Calculated properties

Compound & Space group & System & experimental value & Functional & Remark & Result \\
\hline
cubic MnPtAgGe & F4̄3m & - & - & PW91 & - & net magnetic moment μ 1.02 μB per atom \\
monoclinic TiBi₂FeO₆ & C2/m & - & - & LDA+U & - & electronic DOS in a window of about ±0.2 eV centered on the Fermi energy 0.320 states/eV per atom; spin polarisation in the vicinity of the Fermi level -40.41 % \\
Sr2CoVO6 & P4/mmm & - & - & PET-OMat-S (machine-learned potential) & - & V/N 11.8 A^3/atom \\
rhombohedral Cr₂S₃ & R3̄ & - & - & HSE06 & - & net magnetic moment μ 0.00 μB per atom \\
monoclinic ScAlSi₂O₇ & C2 & -0.75% biaxial strain in the (100) plane & - & GLLB-SC & doubtful & directional harmonic mean hole mass ⟨1/mh*⟩⁻¹ 2.902 m_e \\
orthorhombic Fe₂IrPd₂Ni₃ & Pmm2 & - & - & PET-OMat-S (machine-learned potential) & - & V/N 12.8 A^3/atom \\
BC8 C & - & -1.2% biaxial strain in the (110) plane & C (diamond, Fd-3m): hole mass = 1.1 m_e (single crystal, 1e+16 carriers per cm³, 300 K, type IIb, p-type, optical) & PBEsol & - & directional harmonic mean hole mass ⟨1/mh*⟩⁻¹ 0.488 m_e; elastic strain energy 6.094 meV atom⁻¹; average in-plane normal stress (+ tensile, − compressive) -14.77 GPa \\
Sn3GeSi6 & R3m & - & - & GFN1-xTB (tight binding) & without LO-TO splitting & maximum zone-center phonon frequency (no LO-TO splitting) 451 1/cm \\
hexagonal MoCrB₄ & P6/mmm & +2.25% uniaxial strain along [1-100] & - & PBEsol & - & electronic DOS in a window of about ±0.4 eV centered on the Fermi energy 0.482 states/eV per atom; highest spin moment of any atom 1.740 μ_B \\
trigonal MgZn₂O₃ & P3m1 & at 2 GPa & - & MACE-MPA-0 (machine-learned potential) & - & V/N 12.2 A^3/atom \\
Sn2WCrS8 & Pmm2 & - & - & r2SCAN & doubtful: it includes the strain energy of another functional's geometry & heat of formation -0.28 eV/atom \\
GaTe & - & freestanding sheet & - & PBE & - & valence band maximum below the vacuum level 5.31 eV \\